With DFT-HSE06, we obtain for NbTaP2 (Pmm2, orthorhombic) (biaxially strained by +0.75% in the (010) plane) an electronic DOS in a window of about ±0.2 eV centered on the Fermi energy of 0.075 states/eV per atom, a total energy per atom referenced to zero strain of 1.886 meV atom⁻¹ and a mean in-plane stress (negative in compression) of 2.537 GPa.